Computed values

Within DFT (r2SCAN), tetragonal KCd2InSn (P4/nmm) is found to have a cell volume per atom of 28.9 Å^3/atom.
Within DFT (PBE), monoclinic Li5CuO2(O2)2 (C2/m) is found to have a cell volume per atom of 8.9 Å^3/atom.
orthorhombic Cs2CuHgO3 (Imma) was studied in DFT (r2SCAN), where its cell volume per atom equals 26.4 Å^3/atom.
Rb3MnBr5 (I4/mcm) was studied in r2SCAN+U+rVV10, where its cell volume per atom equals 34.5 Å^3/atom.
monoclinic NaLiB2O4 (P21) was studied in DFT (r2SCAN), where its cell volume per atom equals 10.5 Å^3/atom.
Within r2SCAN+U, orthorhombic CdFeF4 (Pmn21) is found to have a cell volume per atom of 13.7 Å^3/atom.
orthorhombic La10Ni2Sb5 (Amm2) (without spin polarization) was studied in DFT (r2SCAN), where its cell volume per atom equals 31.9 Å^3/atom.
Within DFT (r2SCAN), monoclinic LuSb3F12 (Cm) is found to have a cell volume per atom of 14.9 Å^3/atom.
Within DFT (r2SCAN), rhombohedral TlZnGaO4 (R3m) is found to have a cell volume per atom of 12.3 Å^3/atom.
tetragonal Sr2MnZn2Sb2O2 (I4/mmm) was studied in DFT (r2SCAN), where its cell volume per atom equals 19.8 Å^3/atom.
rhombohedral K4P2O7 (R3m) was studied in DFT (r2SCAN), where its cell volume per atom equals 17.6 Å^3/atom.
Within DFT (PBE), tetragonal CsLiZnCl4 (I-4) is found to have a cell volume per atom of 33.5 Å^3/atom.